DFT results

According to r²SCAN, Hf3ZrO8 in Amm2 (+2% uniaxial strain along [001]) has a longest distance from Zr to its first shell of neighbours of 2.065 Å and a mean transverse strain of -0.197 %.